Calculated properties

Compound  Symmetry  Theory  Result
Ta2Pd9Te  P4/mmm  DFT-r2SCAN  resistivity times mean free path along worst axis 82.2 ×10⁻¹⁶ Ω m²
C6H18F4O2P2Si  No. 14  DFT-HSE06  calculated band gap 8.15 eV
ScZr3Ni2  No. 26  DFT-r2SCAN  shear modulus 36.3 GPa; Young's modulus 97.2 GPa; Poisson ratio 0.34; density 6.30 g/cm³; hydrostatic bulk modulus 102 GPa; universal anisotropy index 0.09
La2Sc3  No. 166  DFT-r2SCAN  resistivity times mean free path along worst axis 40.0 ×10⁻¹⁶ Ω m²